DFT results

1. 4H-SiC, Mg$_{\mathrm{Si}}$-Sc$_{\mathrm{Si}}$ complex, 4H polytype, charge -1, spin 1, on the hexagonal site of Si and the quasi-cubic site of Si, about C1 symmetry, nucleus: Sc with 4 C at 2.10 to 2.18 Å, part of the defect, 2.1 Å from the atom with the most spin: r2SCAN on HSE06 geometries (remark: the ground state is unsure) local spin population from Voronoi analysis 0.084 electrons